B on Si's site near the interface of Si4O5N2 on Si(001), 1.1 Å into the Si from interface 1 by hybrid DFT (HSE06) (remark: one site in one model; a metastable level; this method missed its lab check) => ε(+1/0) − E$_{VBM}$, Si 0.79 eV, ε(0/-1) − E$_{VBM}$, Si 0.44 eV
interstitial H near the interface of Si2N2O on Si(001), 8.4 Å into the Si from interface 1, bonded to 2 Si at charge +1, bonded to 1 Si at charge -1 by DFT (r2SCAN) (remark: one site in one model; the same calculation in HSE06 missed its lab check) => ε(+1/-1) − E$_{VBM}$, Si 0.60 eV
O vacancy close to the Si(001)/HfSiO$_{4}$ interface, depth 0.7 Å in the amorphous HfSiO$_{4}$ from interface 2, the bottom (001) face of Si against HfSiO$_{4}$, site with 2 Hf + 1 Si neighbours by TASK (remark: one site in one model; one charge is only metastable; the same calculation in HSE06 missed its lab check) => ε(+1/0) − E$_{VBM}$, Si -0.41 eV
interstitial H near the interface of SiO2 on Si(001), 2.7 Å into the amorphous SiO2 from interface 1, bonded to 1 O at charge +1, bonded to 1 Si at charge -1 by TASK (remark: one site in one model; one charge is only metastable; its depth differs with its charge; the same calculation in HSE06 missed its lab check) => ε(+1/0) − E$_{VBM}$, Si 1.11 eV
H interstitial near the Si(001) interface with Si$_{3}$N$_{4}$, on the a-Si$_{3}$N$_{4}$ side, 1.5 Å from interface 2, bonds: 1 N at charge +1, 1 Si at charge -1 by hybrid DFT (HSE06) (remark: one site in one model; one charge is only metastable; its depth differs with its charge; this method missed its lab check) => ε(+1/-1) − E$_{VBM}$, Si 1.34 eV, trap level depth E$_{c}$ − E$_{t}$ for the +1/-1 transition, relative to E$_{c}$ of silicon -0.21 eV, (+1/-1) charge transition level above the a-Si$_{3}$N$_{4}$ VBM 2.80 eV, trap level (+1/-1) below E$_{C}$ of a-Si$_{3}$N$_{4}$ 1.64 eV
Si vacancy near the interface of ZrO$_{2}$/SiO$_{2}$ on (001)-oriented Si, Si side of interface 1 (upper Si(001) face adjoining SiO$_{2}$), depth 1.7 Å, site with 4 Si neighbors by hybrid DFT (HSE06) (remark: one site in one model; a nearby site is lower; a lower state of another sort isn't counted; the defect moves or rebonds away from this site; includes a wider rearrangement of the stack; this method missed its lab check) => ε(+1/0) − E$_{VBM}$, Si 0.37 eV, trap level depth E$_{c}$ − E$_{t}$ for the +1/0 transition, relative to E$_{c}$ of silicon 0.75 eV, (+1/0) charge transition level above the a-SiO$_{2}$ VBM 4.34 eV, trap level (+1/0) below E$_{C}$ of a-SiO$_{2}$ 3.13 eV, (+1/0) charge transition level above the a-ZrO$_{2}$ VBM 3.47 eV, trap level (+1/0) below E$_{C}$ of a-ZrO$_{2}$ 1.60 eV
O vacancy close to the Si(001)/Al$_{2}$O$_{3}$ interface, 2.3 Å inside the a-Al$_{2}$O$_{3}$ layer, measured from interface 2 at the lower Si (001) face, site with 3 Al neighbours by hybrid DFT (HSE06) (remark: one site in one model; includes a wider rearrangement of the stack; not converged with the cell's size; a lower structure may be missing; this method missed its lab check) => ε(+2/+1) − E$_{VBM}$, Si 0.95 eV, trap level depth E$_{c}$ − E$_{t}$ for the +2/+1 transition, relative to E$_{c}$ of silicon 0.18 eV, (+2/+1) charge transition level above the a-Al$_{2}$O$_{3}$ VBM 4.19 eV, trap level (+2/+1) below E$_{C}$ of a-Al$_{2}$O$_{3}$ 1.25 eV
substitutional N on the Si site near the Si(001) surface covered with HfO$_{2}$, 2.1 Å deep in Si, interface 1, top HfO$_{2}$/Si(001) interface by TASK (remark: one site in one model; includes a wider rearrangement of the stack; the same calculation in HSE06 missed its lab check) => ε(0/-1) − E$_{VBM}$, Si 0.56 eV